Calculated properties

| Crystal | Space group | System | Functional | Remark | Principal ¹⁹F hyperfine value (smallest in size) [MHz] | Principal ¹⁹F hyperfine value (middle in size) [MHz] | Principal ¹⁹F hyperfine value (largest in size) [MHz] | Core-polarization part of the isotropic ¹⁹F hyperfine coupling [MHz] |
|---|---|---|---|---|---|---|---|---|
| m-ZrO2 | - | F-Cl pair (F_i–Cl_O), charge +1, spin 1/2, on the O site with 3 Zr at a mean 2.09 Å, about C1 symmetry, nucleus: F with 3 Zr at 2.19 to 2.50 Å, 1 O at 2.40 Å and 1 Cl at 2.49 Å, part of the defect, 3.96 Å from the atom with the most spin | hybrid DFT (HSE06) | this charge is never the stable one; in a test radical the isotropic part was over 25% off the all-electron value | -4.32 | -4.90 | 29.9 | -6.86 |
| hafnium zirconium oxide (HfZrO4) | Pc | Ti-F pair (Ti_Hf–F_O), polar orthorhombic phase, Hf and Zr in alternate (001) planes, charge +2, spin 1/2, on the O site with 1 Hf and 2 Zr at a mean 2.11 Å, about C1 symmetry, nucleus: F with 2 Zr at 2.11 to 2.24 Å and 1 Ti at 2.44 Å, part of the defect, 2.75 Å from the atom with the most spin | hybrid DFT (HSE06) | in a test radical the isotropic part was over 25% off the all-electron value | -6.98 | -10.7 | -11.9 | 0.69 |
| polar orthorhombic HfO2 | Pca2_1 | F-F pair (F_O–F_O), charge -1, spin 1/2, on the O site with 3 Hf at a mean 2.10 Å and the O site with 4 Hf at a mean 2.18 Å, about C1 symmetry, nucleus: F with 3 Hf at 2.12 to 2.30 Å, 1 F at 2.24 Å and 2 O at 2.32 to 2.43 Å, part of the defect, 3.28 Å from the atom with the most spin | hybrid DFT (HSE06) | this charge is never the stable one; the electron may be partly the host's own; in a test radical the isotropic part was over 25% off the all-electron value | 59.5 | 60.7 | 94.4 | -3.93 |